First-principles data

Compound, Functional, Result
film of orthorhombic SiSe2(110) on rhombohedral CuAlO2(01-12), r²SCAN+rVV10, work of separation W_sep 0.27 J/m²; minimum interfacial distance 2.89 Å; dipole-induced potential shift at the interface -0.42 eV
film of rhombohedral Pd20Te7(11-20) on tetragonal BaSe3(100), r²SCAN+rVV10, minimum interfacial distance 2.43 Å; dipole-induced potential shift at the interface 0.00 eV